At the DFT (r2SCAN) level, the (101) Cs3W2Si2N8 surface (P-4m2) shows a surface energy of 0.8 J/m2.
According to r²SCAN+U, Ni8Co3Mn3O16 (C2/m) has a formation energy of -1.4 eV/atom.
At the DFT (r2SCAN) level, Lu7ScHf6N14 (R-3) shows a formation energy of -2.1 eV/atom.
According to r²SCAN+rVV10, CsMgAlTe3 (C2/c) has a shear modulus of 9 GPa and a Young's modulus of 25 GPa.
At the r²SCAN+rVV10 level, BaAc2O4 (R-3m) shows a density of 8.16 g/cm³, an energy above competing phases of 9 meV/atom and a cohesive energy of 6.46 eV/atom.
According to DFT (r2SCAN), SnSiSe4 (I-4) has a volume of 30 Å³/atom.
According to r²SCAN+rVV10, Ba2Sr2Sn3O10 (Cmce) has a shear modulus of 84 GPa and a Young's modulus of 211 GPa.
According to the study of doping limits (r²SCAN, against HSE06's band edges), rutile GeO2 has a p-type doping limit above the valence-band top of 0.51 eV and a n-type doping limit below the conduction-band bottom of -1.20 eV.